Simulation summary

Crystal & Space group & System & Theory & Relative energy taking the Cm atomic ordering with 48% unlike-species pairs as zero [meV per atom] \\
\hline
Ga$_4$Al$_3$As$_7$ & Cm, monoclinic & Cm ordering, 43% unlike pairs & DFT (r2SCAN) & -0.260 \\